Calculated properties

Calculations on the reaction MoOF4* → MoOF3* + F* on Mo(110) precovered with 7.1 CH3 per nm² (1.12 nm² cell) with rev-vdW-DF2 (remark: this method missed its lab check on clean surfaces' barriers; the barrier may be too high, as the path starts above the reactants' lowest state; the layer rearranges into a higher form than its reference, and a lower one may exist) yield an energy of the transition state less that on the clean surface, both relative to the gas of 2.05 eV.

With optB88-vdW//rev-vdW-DF2, we obtain for CH3OH* → CH2OH* + H* on Ir(211) precovered with 1.6 hfac nm⁻² (1.82 nm² cell, hfac: hexafluoroacetylacetonate) (remark: the same calculation in rev-vdW-DF2 missed its lab check on clean surfaces' barriers; the clean surface's cell may differ in width) an energy of the transition state less that on the clean surface, both relative to the gas of -0.47 eV.

Calculations on the reaction Ni(dmap)2* → Ni(dmap)* + dmap* on Ni/Si-terminated NiSi(111) precovered with 7.8 Ni per nm² (1.54 nm² cell, dmap: 1-dimethylamino-2-propoxide) with optB88-vdW//rev-vdW-DF2 (remark: the same calculation in rev-vdW-DF2 missed its lab check on clean surfaces' barriers; the barrier may be too high, as the path starts above the reactants' lowest state; the clean surface was searched harder than the layer; DFT didn't follow the whole path; it binds differently on the clean surface) yield an energy of the transition state less that on the clean surface, both relative to the gas of 1.55 eV.

Calculations on the reaction Ni(CO)4* → Ni(CO)3* + CO* on Al/Ni-terminated NiAl(110) precovered with 5.3 CH3 per nm² (periodic surface cell of 0.94 square nanometres) with rev-vdW-DF2 (remark: this method missed its lab check on clean surfaces' barriers; the clean surface was searched harder than the layer; the clean surface's value is doubtful) yield an energy of the transition state less that on the clean surface, both relative to the gas of 0.24 eV.

With RPBE//rev-vdW-DF2, we obtain for I loss from TaI5* to give TaI4* and I* on the Al-terminated (110) facet of Al3Ta already carrying 17.2 H adatoms per nm² (periodic surface cell of 1.4 square nanometres) (remark: the surface itself rearranges; the search may have missed a lower arrangement of the layer; may include a further rebuilding of the surface; it binds differently on the clean surface) an energy of the transition state less that on the clean surface, both relative to the gas of 0.66 eV.

With RPBE//rev-vdW-DF2, we obtain for *SiH(CH3)3 → *Si(CH3)3 + *H on Ru(0001) predosed with fluorine to 11.8 atoms nm⁻² (periodic surface cell of 1.02 square nanometres) (remark: the barrier may be too high, as the path starts above the reactants' lowest state; the clean surface's value is doubtful) an energy of the transition state less that on the clean surface, both relative to the gas of 1.60 eV.

With r2SCAN+rVV10//rev-vdW-DF2, we obtain for the hfac (hexafluoroacetylacetonate) H-loss step Rh(hfac)(CO)2* → Rh(CF3C(O)CC(CF3)O)(CO)2* + H* on Rh(211) precovered with 5.6 Al per nm² (1.78 nm² cell, hfac: hexafluoroacetylacetonate) (remark: the same calculation in rev-vdW-DF2 missed its lab check on clean surfaces' barriers; the barrier may be too low, as DFT didn't follow the whole path; the slab's lower magnetic state isn't used; it binds differently on the clean surface) an energy of the transition state less that on the clean surface, both relative to the gas of -0.58 eV.

Calculations on the reaction TiCpCl3* → TiCl3* + (Cp)* on Si-terminated C54-TiSi2(111) precovered with 3.3 (Cp) per nm² (periodic surface cell of 1.82 square nanometres) with RPBE//rev-vdW-DF2 (remark: only an estimate, as no saddle converged; the clean surface's cell may differ in width) yield an energy of the transition state less that on the clean surface, both relative to the gas of 1.54 eV.